Computed values

iron(III) fluoride (space group P6322, hexagonal) by r²SCAN+U → density 3.98 g/cm³, energy above competing phases 18 meV/atom; vs measured: FeF3 (R-3c): density = 3.52 g/cm³ (293 K)
Cu3SF (space group P1) by r²SCAN+rVV10 → density 5.99 g/cm³, energy above competing phases 60 meV/atom, states at Fermi level 0.13 per eV per atom